DFT results

CaRhSiN in P4/nmm, (100) surface, 5.8 Å film by GGA-PBEsol → density of states N(E) averaged over approximately EF ± 0.2 eV 0.317 states/eV per atom
tetragonal AgCa2(100) surface in I4/mmm, tetragonal, film thickness 7.3 Å by r2SCAN+SOC (remark: doubtful) → density of states N(E) averaged over approximately EF ± 0.2 eV 0.895 states/eV per atom
hexagonal Al3Au2CuHf3(10-10) surface in P-62m, hexagonal, film thickness 11.6 Å by optPBE-vdW → density of states N(E) averaged over approximately EF ± 0.2 eV 0.649 states/eV per atom
tetragonal BiO2Sc2(101) surface in I4/mmm, tetragonal, film thickness 3.5 Å by HSE12 → density of states N(E) averaged over approximately EF ± 0.2 eV 0.244 states/eV per atom
cubic Ga6La2Ni(311) surface in Fm-3m, cubic, film thickness 10.6 Å by DFT-LDA → density of states N(E) averaged over approximately EF ± 0.2 eV 0.436 states/eV per atom
monoclinic Co8Pt3(100) surface in C2/m, monoclinic, film thickness 11.7 Å by vdW-DF2 → density of states N(E) averaged over approximately EF ± 0.2 eV 1.269 states/eV per atom, spin polarisation of the electronic states near the Fermi level -69.01 %, largest single-site spin moment (m_max) 1.931 μB
SrCaNi3 in P3m1 by DFT-LDA → density of states N(E) averaged over approximately EF ± 0.2 eV 0.887 states/eV per atom
Mg4Ag5Zn, (110) film, about 9 Å thick by MVS (remark: doubtful) → density of states N(E) averaged over approximately EF ± 0.2 eV 0.341 states/eV per atom
orthorhombic Ag3Sn(100) surface in Imm2, orthorhombic, film thickness 6.3 Å by HSE → density of states N(E) averaged over approximately EF ± 0.2 eV 0.238 states/eV per atom
orthorhombic Bi2GeRh3(100) surface in Cmc21, orthorhombic, film thickness 11.6 Å by optB88-vdW → density of states N(E) averaged over approximately EF ± 0.2 eV 0.683 states/eV per atom
hexagonal Cu3Ni in P-6m2, hexagonal by PBEsol+SOC → density of states N(E) averaged over approximately EF ± 0.2 eV 0.536 states/eV per atom, largest single-site spin moment (m_max) 0.001 μB
cubic GaNiPtRh(110) surface in F-43m, cubic, film thickness 8.4 Å by r²SCAN → density of states N(E) averaged over approximately EF ± 0.2 eV 0.747 states/eV per atom, spin polarisation of the electronic states near the Fermi level -47.60 %, largest single-site spin moment (m_max) 1.038 μB
Ti2RhNiSb2 in R3m by GGA-PBEsol → density of states N(E) averaged over approximately EF ± 0.2 eV 0.904 states/eV per atom, G_Hill 58.98 GPa, aggregate Young's modulus Y (VRH) 156.0 GPa, single-crystal elastic constant C11 219.2 GPa, single-crystal elastic constant C12 107.1 GPa, single-crystal elastic constant C13 109.9 GPa
tetragonal GaRuSr in P4/nmm, tetragonal by HSE → density of states N(E) averaged over approximately EF ± 0.2 eV 0.371 states/eV per atom
Ag7Cu in Cmmm, (100) surface, 15.5 Å film by optPBE-vdW → density of states N(E) averaged over approximately EF ± 0.2 eV 0.265 states/eV per atom
Al7Ta6, (10-11) slab, about 13 Å thick, with silicon in place of the outermost aluminum by HISS → density of states N(E) averaged over approximately EF ± 0.2 eV 0.417 states/eV per atom
Mg2Au3Bi in P4/mmm by optB88-vdW → density of states N(E) averaged over approximately EF ± 0.2 eV 0.360 states/eV per atom
tetragonal LaZr8 in I4/mmm, tetragonal by GGA-PBEsol → density of states N(E) averaged over approximately EF ± 0.2 eV 1.405 states/eV per atom, G_Hill 27.15 GPa, aggregate Young's modulus Y (VRH) 73.36 GPa, single-crystal elastic constant C11 128.3 GPa, single-crystal elastic constant C12 37.42 GPa, single-crystal elastic constant C13 76.89 GPa
rhombohedral Ni2PtSi3(11-20) surface in R3m, rhombohedral, film thickness 7.4 Å by r²SCAN → density of states N(E) averaged over approximately EF ± 0.2 eV 0.379 states/eV per atom
hexagonal CHf2Sb(11-20) surface in P63/mmc, hexagonal, film thickness 8.4 Å by r2SCAN+SOC → density of states N(E) averaged over approximately EF ± 0.2 eV 0.356 states/eV per atom
orthorhombic CaLaSi2(001) surface in Cmcm, orthorhombic, film thickness 16.4 Å by GAM → density of states N(E) averaged over approximately EF ± 0.2 eV 0.608 states/eV per atom
orthorhombic Fe2GeO5(001) surface in Cmcm, orthorhombic, film thickness 14.2 Å by GGA-PBEsol → density of states N(E) averaged over approximately EF ± 0.2 eV 0.357 states/eV per atom, spin polarisation of the electronic states near the Fermi level 5.90 %, largest single-site spin moment (m_max) 3.648 μB
filled Re3B-type NPV3(110) surface, film thickness 11.7 Å by GGA-PBEsol → density of states N(E) averaged over approximately EF ± 0.2 eV 0.820 states/eV per atom
tetragonal Ir3Ni(110) surface in P4/mmm, tetragonal, film thickness 7.6 Å by r²SCAN → density of states N(E) averaged over approximately EF ± 0.2 eV 1.544 states/eV per atom